First-principles data

B1 lead(II) selenide, Sr on the Pb site (Sr_Pb) / r²SCAN+rVV10 with HSE06 band edges (remark: this method missed its lab check) / only thermodynamically stable charge state: 0.00 e
luzonite Ga0.75Al0.25As (space group P-43m, No. 215), Er on the Ga site (Er_Ga), chemically ordered alloy / r²SCAN with HSE06 band edges / only thermodynamically stable charge state: 0.00 e